Simulation summary

crystal  symmetry  system  method  remark  result
Ti₂La₃N₆  -  thin (101)-oriented layer, about 8 Å thick, orientation given in the ordered crystal's axes, with chromium in place of the outermost titanium  PBEsol+DMFT  -  largest lasting moment of a d shell in the paramagnet 0.838 μB; largest instantaneous moment of a d shell 1.948 μB; mass enhancement of the quasiparticles 1.736
Y2Rh3Au  R-3m  Pd substituting for Au, 1 in 4  r²SCAN+SOC  -  substitution energy -0.09 eV
Al₃Ga₂In₃As₈  Cm  point defect As_Al[0] (site 2 of 3), 48-atom supercell, referenced to the pure elements  mBEEF  doubtful: it includes the strain energy of another functional's geometry  formation energy 2.49 eV
Ta4Mo2RuCo  R-3m  neutral Ta vacancy (next to 1 Co, 4 Mo and 3 Ru), 32-atom cell  r2SCAN meta-GGA  -  density of states within about 0.4 eV of the Fermi level 0.607 states/eV per atom; spin polarisation near the Fermi level 4.45 %; net spin moment of the cell 3.45 μB; largest spin moment on one atom 1.471 μB